Simulation summary

Q: What does SevenNet-l3i5 (machine-learned potential) give for Cu2ScGaO4 (P-3m1)?
A: The lowest zone-center optical phonon frequency (negative if imaginary) is 53.07 cm^-1.

Task: estimate the GFN1-xTB (tight binding) result for rock-salt titanium mononitride (+1.5% biaxial strain in the (001) plane, other dimensions held).
Answer: lowest zone-center optical phonon frequency (negative if imaginary) 249.2 cm^-1

Task: estimate the CHGNet 0.3.0 (machine-learned potential) result for ordered Sn0.5Si0.5O2 (Cmmm) (+3% biaxial strain in the (001) plane, other dimensions held).
Answer: lowest zone-center optical phonon frequency (negative if imaginary) 145.6 cm^-1

Q: What does MACE-MPA-0 (machine-learned potential) give for ordered CdS0.5Se0.5 (P-4m2) (+2.4% shear strain between [100] and [001])?
A: The lowest zone-center optical phonon frequency (negative if imaginary) is 43.22 cm^-1.

Task: estimate the optB88-vdW result for 3R-tungsten disulphide (R3m) (+2% biaxial strain in the (10-10) plane, other dimensions held).
Answer: lowest zone-center optical phonon frequency (negative if imaginary) 282.1 cm^-1

Q: What does PET-OMat-S+D3(BJ) (machine-learned potential) give for ZrGeTe (P4/nmm) (-1.2% uniaxial strain along [001])?
A: The lowest zone-center optical phonon frequency (negative if imaginary) is 101.9 cm^-1.

Q: What does PBEsol give for B20 cobalt monogermanide (P2_13) (at 8 GPa)?
A: The lowest zone-center optical phonon frequency (negative if imaginary) is 152.3 cm^-1.

Q: What does PET-OMat-S (machine-learned potential) give for GeSb2S2Te2 (Cm)?
A: The lowest zone-center optical phonon frequency (negative if imaginary) is -142.0 cm^-1.

Task: estimate the PET-MAD-S 1.6 (machine-learned potential) result for HfNb3N4 (R-3m).
Answer: lowest zone-center optical phonon frequency (negative if imaginary) -114.3 cm^-1

Q: What does MACE-MPA-0 (machine-learned potential) give for CoNiCuAl3 (Pm)?
A: The lowest zone-center optical phonon frequency (negative if imaginary) is 77.40 cm^-1.

Task: estimate the PET-OMat-S (machine-learned potential) result for cubic argentous oxide.
Answer: lowest zone-center optical phonon frequency (negative if imaginary) 29.05 cm^-1

Task: estimate the SevenNet-0 (machine-learned potential) result for ordered Sn0.75Si0.25S2 (Pmmm) (remark: doubtful: it relaxed to a cell whose proportions differ from the given one's by over 8%).
Answer: lowest zone-center optical phonon frequency (negative if imaginary) -206.3 cm^-1

Q: What does PBEsol give for Ge3Si (P3m1)?
A: The lowest zone-center optical phonon frequency (negative if imaginary) is 55.76 cm^-1.

Task: estimate the SevenNet-0 (machine-learned potential) result for CaMgPt3O8 (R3m).
Answer: lowest zone-center optical phonon frequency (negative if imaginary) 69.38 cm^-1

Task: estimate the r2SCAN result for GaAl3Sb2As2 (Pm) (-1% uniaxial strain along [010]).
Answer: lowest zone-center optical phonon frequency (negative if imaginary) 55.18 cm^-1

Task: estimate the r2SCAN result for silicon (Si) (C2/m) (+3.6% uniaxial strain along [100]).
Answer: lowest zone-center optical phonon frequency (negative if imaginary) 100.5 cm^-1

Task: estimate the PET-MAD-S 1.6 (machine-learned potential) result for ordered AlP0.5As0.5 (R3m) (-1.2% biaxial strain in the (0001) plane).
Answer: lowest zone-center optical phonon frequency (negative if imaginary) 89.52 cm^-1

Q: What does PBEsol give for ordered Cd0.5Zn0.5O (P3m1)?
A: The lowest zone-center optical phonon frequency (negative if imaginary) is 62.06 cm^-1.

Q: What does vdW-DF2 give for cubic tin monophosphide (-1.5% uniaxial strain along [001])?
A: The lowest zone-center optical phonon frequency (negative if imaginary) is -80.38 cm^-1.

Q: What does PET-OMAD-S (machine-learned potential) give for 1T-palladium ditelluride?
A: The lowest zone-center optical phonon frequency (negative if imaginary) is 71.18 cm^-1.

Task: estimate the PBEsol result for Ga2AlP2As (P3m1) (at 2 GPa).
Answer: lowest zone-center optical phonon frequency (negative if imaginary) 64.15 cm^-1 and average electronic part of the relative permittivity 10.30

Q: What does LDA give for a 2D form of thallous iodide (TlI) (+1% biaxial strain in its plane)?
A: The lowest zone-center optical phonon frequency (negative if imaginary) is 20.12 cm^-1.

Q: What does MACE-MPA-0 (machine-learned potential) give for YGaO3 (C2/m)?
A: The lowest zone-center optical phonon frequency (negative if imaginary) is 54.37 cm^-1.

Task: estimate the PET-MAD-S 1.6+D3(BJ) (machine-learned potential) result for Al2TeSe (R3m).
Answer: lowest zone-center optical phonon frequency (negative if imaginary) 57.96 cm^-1

Task: estimate the PBE result for ScGaZnO4 (R3m) (on the lattice of InGaZnO4).
Answer: lowest zone-center optical phonon frequency (negative if imaginary) 99.16 cm^-1

Task: estimate the r2SCAN result for WC-type molybdenum phosphide.
Answer: lowest zone-center optical phonon frequency (negative if imaginary) 397.6 cm^-1

Task: estimate the PET-OMat-S (machine-learned potential) result for GaBN2 (P3m1).
Answer: lowest zone-center optical phonon frequency (negative if imaginary) 259.1 cm^-1

Q: What does PBE give for MgCdS2 (R-3m) (at 4 GPa)?
A: The lowest zone-center optical phonon frequency (negative if imaginary) is 121.8 cm^-1.

Q: What does r2SCAN give for MgCd5S6 (P3m1)?
A: The lowest zone-center optical phonon frequency (negative if imaginary) is 27.01 cm^-1.

Task: estimate the PBE result for Sc2GaN3 (Immm).
Answer: lowest zone-center optical phonon frequency (negative if imaginary) 74.51 cm^-1, average electronic part of the relative permittivity 9.854 and orientationally averaged refractive index in the long-wavelength limit 3.139

Q: What does vdW-DF-C09 give for a sheet of CdI2?
A: The lowest zone-center optical phonon frequency (negative if imaginary) is 24.69 cm^-1.

Task: estimate the PBE result for LaAgOSe (P3m1) (on the lattice of LaAgOTe).
Answer: lowest zone-center optical phonon frequency (negative if imaginary) 45.14 cm^-1